transition-state theory on rev-vdW-DF2//r²SCAN+rVV10 predicts that the reaction [C4H10O2Si]H* + HfCl4 → [C4H10O2Si]HfCl3* + HCl at a full inhibitor layer of butyltrihydroxysilane (bound by Si(nBu)(OH)3 + H* → SiC4H11O2* + H2O; 2.8 per nm²) on a-SiO2 (4.1 OH/nm²) (surface cell area 1.45 nm², p = 10 Pa) (remark: not checked against measurements; one patch of a glass that a learned potential made; the slab has a lower form; with estimated vibrations) has a Arrhenius activation energy of the reaction from the adsorbed state (250 °C) of 0.71 eV, a log10 of the rate constant of the reaction from the adsorbed state in s⁻¹ (250 °C) of 6.3, a log10 of the reverse rate constant in s⁻¹ (250 °C) of 12.0, a Arrhenius activation energy of desorption of the gaseous product (250 °C) of 0.27 eV, a log10 of the rate constant of desorption of the gaseous product in s⁻¹ (250 °C) of 13.0 and a log10 of the reaction probability per collision (250 °C) of 0.0.